formula, symmetry, case, theory, energy of cleavage [J m-2]
monoclinic titanium molybdenum selenide TiMoSe4, Cm, "two-dimensional structure, 1 layer", r2SCAN+D3(BJ)-ATM, 0.35